Formula	Symmetry	Theory	Remark	Result
Hf-W-Mn compound Hf2W3Mn	R-3m, no. 166	MACE-MPA-0 (machine-learned potential)	-	single-crystal elastic constant C44 79.74 GPa; Poisson's ratio (Hill) 0.325; polycrystalline P-wave velocity 4.819 km s⁻¹; vt (polycrystal) 2.452 km s⁻¹; θD from elastic constants 315.2 K
Ca3Al2GaSi2NbO14	C2, no. 5	DFT-LDA	doubtful: it includes the strain energy of another functional's geometry	ΔE_mix vs. P321 Ca3Al3Si2NbO14 and P321 Ca3Ga3Si2NbO14 0.454 meV/atom
Al5Ge	Cmmm	r²SCAN	-	lattice constant a 4.099 Å; lattice constant b 12.17 Å; unit cell dimension c 3.913 Å; theoretical density 3.531 g/cm3; mean nearest-neighbour distance 2.793 Å
titanium indium oxide (Ti3InO)	Cmmm, no. 65	DFT-LDA	-	volume per atom 14 Å³/atom